Computed values

At the r2SCAN+U+rVV10 level, Cs2VCl6 [I4/mmm, tetragonal] shows a volume of 28.7 Å³ per atom.
According to r2SCAN+U+rVV10, Rb2CrCl5 [P4/mmm, tetragonal] has a mean Bader basin volume (Rb) of 27.3 Å³, a mean Bader basin volume (Cr) of 9.0 Å³ and a mean Bader basin volume (Cl) of 30.2 Å³.